Zr₂SnMoTe₈ (P2/m)
functional: rVV10
remark: not the ground state
ΔEf: -0.42 eV/atom

NaBiS₂ (R-3m)
functional: PBE
lattice parameter a: 4.069 Å
c lattice constant: 20.44 Å

Cd₂AlCr₃S₈ (R-3m)
functional: PBE
polycrystalline P-wave velocity: 5.594 km s⁻¹
transverse sound velocity vt of the polycrystalline aggregate: 2.875 km s⁻¹
Debye temperature ΘD from the average sound velocity: 355.3 K

SnGe₅(110) (C2/m), 7.9 Å film, hydrogen-capped
functional: PBE
theoretical direct band gap: 1.301 eV

PtNiAl2 (I4/mmm), (100) surface, 4.1 Å film
functional: r2SCAN
mean nearest-neighbor separation: 2.485 Å
extent of the slab's atomic coordinates along the surface normal: 2.149 Å
minimum interatomic distance: 2.437 Å

MoRu₃Si₄ (P-6m2)
functional: PET-OMat-S (machine-learned potential)
VRH shear modulus G: 98.06 GPa
Young's modulus E in the Hill approximation: 253.6 GPa
C11: 288.0 GPa
C12: 100.1 GPa
C13: 189.9 GPa
C33: 396.2 GPa

BaLaAuSi3 (Amm2)
functional: LDA
density of states N(E) averaged over approximately EF ± 0.4 eV: 0.522 states/eV per atom

GaAlInP₃(11-20) (P3m1), 5.9 Å film
functional: PBE
theoretical VBM–CBM gap: 0.58 eV

NiAs-type CrTe(11-20) (P6₃/mmc), 6.0 Å film
functional: PBE
magnetic moment per atom: 1.94 Bohr magnetons per atom

chalcopyrite CdGeAs₂(110), 6.3 Å film
functional: PBEsol
VBM depth below vacuum: 5.10 eV

Ni₆Cd₂HgPb₃ (P-6m2)
functional: r2SCAN
remark: doubtful: it includes the strain energy of another functional's geometry
mixing enthalpy with respect to P-6m2 Ni₂CdPb and P-6m2 Ni₂HgPb: 2.858 meV atom⁻¹

C-type Lu₂Si₂O₇(110), 5.3 Å film
functional: PBE
mean nearest-neighbor separation: 1.739 Å
extent of the slab's atomic coordinates along the surface normal: 4.120 Å
minimum interatomic distance: 1.630 Å

GeSi₅N₈ (Pm), O substituting for N (site 8 of 8), 1 in 16
functional: LDA
theoretical max. energy gap near EF: 3.120 eV
theoretical energy of the lowest unoccupied state relative to the highest occupied state: 0.000 eV

La₂FeAlO₆ (R-3), neutral La vacancy, 40-atom cell, from the pure elements
functional: LDA
remark: doubtful: it includes the strain energy of another functional's geometry
defect formation energy: 9.30 eV

Si₂CGe(010) (Cm), 8.6 Å film
functional: PBE
specific surface energy: 0.92 J m-2

In, (001) film, about 12 Å thick, with Ti for the outermost In
functional: PBE
remark: doubtful
magnetic moment per atom: 0.45 Bohr magnetons per atom